Q: What does r2SCAN+rVV10 give for Ga single atom + V_Te(top) + V_Te(bottom), same column, in free-standing 1H-MoTe2 monolayer (remark: not checked against measurements; leaving the opening costs more; at its deepest site the atom has taken the place of one Mo, which it pushed off)?
A: The barrier to cross the sheet from its most stable binding site is 0.90 eV.